Calculated properties

- amorphous Si3N4 with 4.3 NH2 and 4.3 NH per nm² versus amorphous SiO2 with 4.1 OH per nm², initial uptake of bis(acetylacetonato)dicarbonylruthenium with no inhibitor, precursor at 10 Pa: transition-state theory on ωB97M-V//r2SCAN+rVV10 (no better than guessing on published processes) (remark: r2SCAN+rVV10 missed its lab check on sticking probabilities; first steps on ideal surfaces, not a film's selectivity; one patch of a glass that a learned potential made; the slab has a lower form; this approach missed its lab check on selectivity; uptake on Si3N4 may be too low; uptake on SiO2 is rough) log10 of the Si₃N₄/SiO₂ uptake rate ratio at 350 °C -0.4